Simulation summary

Formula & Symmetry & Case & Theory & Result \\
\hline
YScAl2Ge2 & Pm & - & DFT-r2SCAN & D(E) averaged from about 0.4 eV below to about 0.4 eV above E$_F$ 0.298 states/eV per atom; ω$_{max}$(Γ) of the simulation cell 335.4 cm-1; E$_{mix}$ (ref. ScAlGe and YAlGe, both Cmcm) 17.60 meV atom⁻¹ \\
Hf$_4$Ga$_3$Si$_5$ & #8 & - & DFT-PBEsol & D(E) averaged from about 0.4 eV below to about 0.4 eV above E$_F$ 0.330 states/eV per atom; arithmetic mean of the Voigt and Reuss shear moduli 93.94 GPa; E$_{Hill}$ 227.8 GPa; ν$_H$ 0.212; aggregate compressional wave velocity V$_P$ 5.359 km/s; transverse sound velocity v$_t$ of the polycrystalline aggregate 3.239 km/s \\
Y$_3$LuAl$_4$ & #229 & - & r2SCAN+SOC & D(E) averaged from about 0.4 eV below to about 0.4 eV above E$_F$ 0.392 states/eV per atom; E$_{mix}$ (ref. YAl and LuAl, both Pm-3m) 7.348 meV atom⁻¹ \\
ZrScAu$_2$ & #99 & - & rev-vdW-DF2 & D(E) averaged from about 0.4 eV below to about 0.4 eV above E$_F$ 0.930 states/eV per atom \\
Ti2SnPtSe8 & P2/m & - & vdW-DF & D(E) averaged from about 0.4 eV below to about 0.4 eV above E$_F$ 0.389 states/eV per atom \\
MgCu4P2 & P42/mnm & -2.4% biaxial strain in the (001) plane & OFR2 & D(E) averaged from about 0.4 eV below to about 0.4 eV above E$_F$ 0.146 states/eV per atom \\
La$_6$Zn$_4$AlSn & #139 & - & DFT-HSE06 & D(E) averaged from about 0.4 eV below to about 0.4 eV above E$_F$ 0.686 states/eV per atom \\
W$_2$TiMoSe$_8$ & #25 & - & DFT-r2SCAN & D(E) averaged from about 0.4 eV below to about 0.4 eV above E$_F$ 0.292 states/eV per atom \\